First-principles data

HZO in No. 7, hafnium-site silicon paired with hafnium-site lanthanum, ordered alloy / HSE06 hybrid DFT (remark: La_Hf–Si_Hf(-1) can rearrange into a lower defect) / pair binding energy (positive = bound) for Fermi energy at mid-gap 0.58 eV
monoclinic ZrO2 in P21/c, Ti on Zr's site next to a vacancy of Zr / HSE06 hybrid DFT (remark: Ti_Zr–v_Zr can rearrange into a lower defect; v_Zr can rearrange into a lower defect) / pair binding energy (positive = bound) for Fermi energy at mid-gap 0.60 eV
beta-gallium oxide, gallium vacancy paired with oxygen-site sulfur / PBE0 (remark: S_O–v_Ga(+3) can rearrange into a lower defect; S_O–v_Ga can rearrange into a lower defect; v_Ga(+1) can rearrange into a lower defect; the host may rearrange around v_Ga(+1); v_Ga can rearrange into a lower defect) / pair binding energy (positive = bound) for S_O[+2] + V_Ga[+1] ⇌ (S_O–V_Ga)[+3] 6.89 eV
BN in F-43m, Mg on B's site next to a vacancy of B / HSE06 hybrid DFT (remark: Mg_B–v_B(0) can rearrange into a lower defect; Mg_B–v_B can rearrange into a lower defect) / pair binding energy (positive = bound) for neutral pair from neutral constituents 1.27 eV
quartz (silica) in No. 154, copper interstitial defect paired with silicon-site boron / r2SCAN meta-GGA / pair binding energy (positive = bound) for B_Si[0] + Cu_i[+1] ⇌ (B_Si–Cu_i)[+1] 2.23 eV / pair binding energy (positive = bound) for B_Si[-1] + Cu_i[+1] ⇌ (B_Si–Cu_i)[0] 1.52 eV
monoclinic hafnium oxide in No. 14, oxygen-site nitrogen paired with hafnium-site magnesium / r2SCAN meta-GGA (remark: the host may rearrange around N_O(+3)) / pair binding energy (positive = bound) for Mg_Hf[-2] + N_O[+3] ⇌ (Mg_Hf–N_O)[+1] 2.73 eV
rock-salt magnesium oxide, oxygen-site fluorine paired with magnesium-site boron / r2SCAN meta-GGA (remark: B_Mg–F_O can rearrange into a lower defect; some electrons of B_Mg(-2) may be the host's own) / pair binding energy (positive = bound) for B_Mg[-2] + F_O[+1] ⇌ (B_Mg–F_O)[-1] 2.00 eV
zinc-blende gallium arsenide, gallium-site boron paired with gallium-site boron / r2SCAN meta-GGA / pair binding energy (positive = bound) for B_Ga[0] + B_Ga[0] ⇌ (B_Ga–B_Ga)[0] -0.13 eV
cubic yttrium oxide, yttrium vacancy paired with yttrium-site silicon / PBE0 (remark: the host may rearrange around Si_Y–v_Y(-4); Si_Y–v_Y(-4) may not be converged) / pair binding energy (positive = bound) for Si_Y[-1] + V_Y[-3] ⇌ (Si_Y–V_Y)[-4] 0.15 eV
zinc-blende indium phosphide in No. 216, phosphorus-site selenium paired with indium-site magnesium / r2SCAN meta-GGA / pair binding energy (positive = bound) for Mg_In[-1] + Se_P[+1] ⇌ (Mg_In–Se_P)[0] 0.53 eV
alpha-gallium nitride, gallium vacancy paired with nitrogen-site carbon / HSE06 hybrid DFT (remark: C_N–v_Ga(+2) can rearrange into a lower defect; C_N–v_Ga can rearrange into a lower defect) / pair binding energy (positive = bound) for C_N[+1] + V_Ga[+1] ⇌ (C_N–V_Ga)[+2] 5.27 eV
sinoite (disilicon dinitride oxide), nitrogen vacancy paired with silicon-site boron / HSE06 hybrid DFT (remark: B_Si–v_N(+2) can rearrange into a lower defect; B_Si–v_N can rearrange into a lower defect; v_N(+3) can rearrange into a lower defect; v_N can rearrange into a lower defect) / pair binding energy (positive = bound) for Fermi energy at the valence band edge 2.90 eV
2H-tungsten diselenide, tungsten vacancy paired with tungsten-site tantalum / HSE06 hybrid DFT / pair binding energy (positive = bound) for Fermi energy at the valence band edge 0.66 eV / pair binding energy (positive = bound) for Fermi energy at mid-gap 0.07 eV / pair binding energy (positive = bound) for neutral pair from neutral constituents 0.66 eV
c-silicon, carbon interstitial defect paired with a substitutional tin atom / HSE06 hybrid DFT / pair binding energy (positive = bound) for Fermi energy at the valence band edge 0.41 eV / pair binding energy (positive = bound) for Fermi energy at mid-gap 0.41 eV / pair binding energy (positive = bound) for Fermi energy at the conduction band edge 0.36 eV / pair binding energy (positive = bound) for neutral pair from neutral constituents 0.41 eV
zinc-blende SiGe in No. 216, hydrogen interstitial defect paired with the silicon vacancy, ordered alloy / r2SCAN meta-GGA / pair binding energy (positive = bound) for V_Si[0] + H_i[+1] ⇌ (V_Si–H_i)[+1] 1.65 eV / pair binding energy (positive = bound) for V_Si[-1] + H_i[+1] ⇌ (V_Si–H_i)[0] 1.88 eV / pair binding energy (positive = bound) for V_Si[0] + H_i[-1] ⇌ (V_Si–H_i)[-1] 1.97 eV / pair binding energy (positive = bound) for V_Si[-1] + H_i[-1] ⇌ (V_Si–H_i)[-2] 1.53 eV / pair binding energy (positive = bound) for V_Si[-2] + H_i[-1] ⇌ (V_Si–H_i)[-3] 1.28 eV
w-aluminum nitride, aluminum-site zirconium paired with aluminum-site silicon / PBE0 (remark: the host may rearrange around Si_Al–Zr_Al(-2)) / pair binding energy (positive = bound) for Si_Al[-1] + Zr_Al[-1] ⇌ (Si_Al–Zr_Al)[-2] 1.49 eV